wurtz-stannite Ag₂CdSiS₄ was studied in r²SCAN + SOC, where its intrinsic thermopower at 900 K with a scattering rate proportional to the density of states equals -851 uV/K.

SrCu₂SiSe₄ (I222, No. 23) was studied in r²SCAN + SOC (remark: The undoped crystal's own electrons and holes change the coefficient by 10 μV/K or more up to 10¹⁸ per cm³ at 900 K, and the second set's often at heavier doping and lower temperature too. Those values hang on the gap, and on giving electrons and holes the same relaxation time. r2SCAN usually makes a gap too narrow. HSE06 gives these bands a gap of 1.31 eV), where its intrinsic thermopower at 300 K with a scattering rate proportional to the density of states equals -166 uV/K, its intrinsic thermopower at 600 K with a scattering rate proportional to the density of states equals -112 uV/K and its intrinsic thermopower at 900 K with a scattering rate proportional to the density of states equals -88 uV/K.